{"compound": "tetragonal Fe3Pd2Pt(110) slab", "space_group": "P4/mmm, #123", "system": "slab thickness = 5.8 Å", "method": "PBE", "surface energy [J/m²]": 1.88}
{"compound": "orthorhombic Mo3N2Ti(010) slab", "space_group": "Imm2, #44", "system": "slab thickness = 4.2 Å", "method": "PBEsol", "surface energy [J/m²]": 2.12}
{"compound": "In2GaP2As", "space_group": "Imm2", "system": "(010) surface, 18.4 Å film", "method": "LDA", "remark": "doubtful: it includes the strain energy of another functional's geometry", "surface energy [J/m²]": 0.81}
{"compound": "orthorhombic Cs2LiS4V(100) slab", "space_group": "Fddd, #70", "system": "slab thickness = 4.4 Å", "method": "PBEsol", "surface energy [J/m²]": 0.86}
{"compound": "MnP-type PdSi", "space_group": "Pnma", "system": "(010) surface, 3.5 Å film", "method": "PBE", "surface energy [J/m²]": 1.25}
{"compound": "tetragonal LaNi2P2(100) slab", "space_group": "I4/mmm, #139", "system": "slab thickness = 4.0 Å", "method": "r2SCAN", "surface energy [J/m²]": 1.34}
{"compound": "hexagonal AlB2(10-11) slab", "space_group": "P6/mmm, #191", "system": "slab thickness = 12.2 Å", "method": "PBEsol", "surface energy [J/m²]": 1.75}
{"compound": "tetragonal GaLi2PTe(110) slab", "space_group": "P4/mmm, #123", "system": "slab thickness = 5.1 Å", "method": "r2SCAN", "remark": "doubtful: it includes the strain energy of another functional's geometry", "surface energy [J/m²]": 0.33}
{"compound": "Ge3SSeTe", "space_group": "Cm", "system": "(010) surface, 6.0 Å film", "method": "PBE", "surface energy [J/m²]": 0.27}
{"compound": "orthorhombic NbSi6W2(001) slab", "space_group": "Fmmm, #69", "system": "slab thickness = 20.5 Å", "method": "PET-OMAD-S (machine-learned potential)", "surface energy [J/m²]": 2.27}
{"compound": "monoclinic Cu5Ni(010) slab", "space_group": "C2/m, #12", "system": "slab thickness = 3.6 Å", "method": "MACE-MPA-0 (machine-learned potential)", "surface energy [J/m²]": 1.53}
{"compound": "monoclinic ordered PbSe0.8Te0.2(100) slab", "space_group": "C2/m, #12", "system": "slab thickness = 18.9 Å", "method": "PBE", "remark": "doubtful: it includes the strain energy of another functional's geometry", "surface energy [J/m²]": 0.35}
{"compound": "monoclinic ordered Mg0.25Cd0.25Zn0.5S(010) slab", "space_group": "Cm, #8", "system": "slab thickness = 3.9 Å", "method": "LDA", "remark": "doubtful: it includes the strain energy of another functional's geometry", "surface energy [J/m²]": 0.57}
{"compound": "Ta2MoCN2", "space_group": "Amm2", "system": "(010) surface, 18.2 Å film", "method": "PBEsol", "surface energy [J/m²]": 3.62}
{"compound": "orthorhombic BCoNi(010) slab", "space_group": "Ima2, #46", "system": "slab thickness = 4.9 Å", "method": "r2SCAN", "remark": "doubtful: it includes the strain energy of another functional's geometry", "surface energy [J/m²]": 2.93}
{"compound": "monoclinic CdNiPt2(010) slab", "space_group": "C2/m, #12", "system": "slab thickness = 6.9 Å", "method": "r2SCAN", "remark": "doubtful: it includes the strain energy of another functional's geometry", "surface energy [J/m²]": 1.70}